First-principles data

a regular Hf-O bond near the interface of HfO2/nitrided SiO2 on Si(001) (1.1 Å into the amorphous SiO2 from interface 2, the first interface of SiO2 with HfO2, total charge 0, reaction: Hf-O + H2O → Hf-OH + H-O) was studied in HISS (remark: one path at one site in one model; the end is hardly a minimum; not checked against measurements), where its relative energy of the final state (zero: separated neutral site and H₂O gas molecule) equals 1.97 eV. Within HISS, a regular Al-O bond near the interface of amorphous Al2O3 on amorphous SiO2 (0.6 Å into the amorphous Al2O3 from interface 1, total charge 0, reaction: Al-O + H2O → Al-OH + H-O) (remark: one path at one site in one model; the bonds that change differ from those named; an end point may not be fully relaxed; the path dips below its end; not checked against measurements) is found to have a relative energy of the final state (zero: separated neutral site and H₂O gas molecule) of -0.18 eV. Within RPBE, an O vacancy near the interface of Si4O5N2 on Si(001) (0.3 Å into the amorphous Si4O5N2 from interface 1, total charge 0, reaction: Si-Si + H2O → Si-OH + H-Si) (remark: one path at one site in one model; an end point may not be fully relaxed; the path dips below its end; not checked against measurements) is found to have a relative energy of the final state (zero: separated neutral site and H₂O gas molecule) of 1.44 eV. Within RPBE, a regular Si-N bond near the interface of Si3N4 on the polar faces of GaN (1.1 Å into the amorphous Si3N4 from interface 2, the N face, (000-1), of GaN against Si3N4, total charge 0, reaction: Si-N + H2O → Si-OH + H-N) (remark: one path at one site in one model; the bonds that change differ from those named; an end point may not be fully relaxed; may include a change elsewhere in the stack; the path dips below its end; not checked against measurements) is found to have a relative energy of the final state (zero: separated neutral site and H₂O gas molecule) of 1.03 eV. regular Zn-O bonding site near the all-amorphous interface of HfO₂ on InGaZn₄O₇ (0.2 Å into the amorphous HfO2 from interface 1, total charge 0, reaction: among the atoms of Zn-O + H2O, a step that breaks O-Hf and O-H and forms Ga-O, Zn-O, Zn-O, O-Hf and O-H) was studied in r2SCAN+rVV10 (remark: one path at one site in one model; the products have a lower arrangement; not checked against measurements), where its relative energy of the final state (zero: separated neutral site and H₂O gas molecule) equals -0.05 eV. Within HISS, a regular Zn-O bond near the interface of amorphous Al2O3 on amorphous InGaZn4O7 (0.1 Å into the amorphous InGaZn4O7 from interface 2, total charge 0, reaction: Zn-O + H2O → Zn-OH + H-O) (remark: one path at one site in one model; the bonds that change differ from those named; an end point may not be fully relaxed; the path dips below its end; not checked against measurements) is found to have a relative energy of the final state (zero: separated neutral site and H₂O gas molecule) of 0.74 eV.